Calculated properties

An O atom (bonded to 1 Ga and 3 Zn; 1.53 Å from the defect) at interstitial H (charge +1; as a hydroxyl; nearest metals Ga at 2.2 Å, Zn at 2.3 Å, Zn at 2.3 Å, Zn at 2.7 Å and Zn at 2.8 Å) in amorphous InGaZnO_x (In/Ga/Zn molar ratio 1/3/6) was studied in HSE06 on r²SCAN geometries (remark: such values missed their lab check; a learned potential made the glass; includes a lasting rearrangement of the glass), where its ¹⁷O quadrupole coupling C_Q (eQV_zz/h) equals 3.44 MHz.